Nb2NiS4Se2 (space group C2/m), 2D sheet, 1 monolayer
functional: SG4
N(E) within ~0.2 eV of E_F: 0.199 states/eV per atom

AuIn4Ni (space group P4/mmm)
functional: HSE06
calculated band gap E_g: 0.00 eV

CaFSe2Y (space group P4/nmm), (100) slab, 7.9 Å thick
functional: r2SCAN+D3(BJ)-ATM
surface formation energy: 0.81 J/m^2

In4Ga3AlAs8 (space group Pm), neutral In-on-Ga antisite (site 1 of 3), 32-atom cell, from the pure elements
functional: HSE06
remark: doubtful: it includes the strain energy of another functional's geometry
energy of formation: 0.27 eV

AsGa2P (space group P21/m), (010) slab, 13.7 Å thick
functional: HSE12
ionization energy: 5.41 eV

ZrSn2S4Se2 (space group C2/m), sheet, 1 layer
functional: r2SCAN+D3(BJ)
energy of cleavage: 0.30 J/m^2

La3Pd2Au3 (space group Cmcm), (110) surface, 7.7 Å film
functional: HISS
remark: doubtful: it includes the strain energy of another functional's geometry
surface formation energy: 1.10 J/m^2

HfO6Sr4 (space group R-3c), neutral H_i, 44-atom cell, μ_i = μ_i(pure element)
functional: PET-OMat-S (machine-learned potential)
energy of formation: 0.63 eV

CdSe3Zn2 (space group I-4m2), neutral V_Cd, 30-atom cell, μ_i = μ_i(pure element)
functional: r²SCAN
energy of formation: 3.54 eV

AgAsRb2S4 (space group P-1), neutral V_Ag, 32-atom cell, μ_i = μ_i(pure element)
functional: r2SCAN-L
remark: doubtful: it includes the strain energy of another functional's geometry
energy of formation: 1.20 eV

RuSe4W2 (space group P-1)
functional: HSE06
calculated band gap E_g: 1.09 eV

KO3Tc (space group P21/m), (001) slab, 19.6 Å thick
functional: HSE06
ionization energy: 4.67 eV

H2KNa (space group P4/mmm)
functional: LDA
atomic volume: 17.1 Å³/atom

CuRh2Sr3 (space group R-3c)
functional: HSE12s
N(E) within ~0.4 eV of E_F: 0.383 states/eV per atom

VRh2Ga (space group I4/mmm), Ag substituting for Rh, 1 in 16
functional: r²SCAN
substitution energy E_sub: 1.91 eV

Hg3Te4Zn (space group I-42m), (100) slab, 6.4 Å thick
functional: HSE06
remark: doubtful: it includes the strain energy of another functional's geometry
surface formation energy: 0.37 J/m^2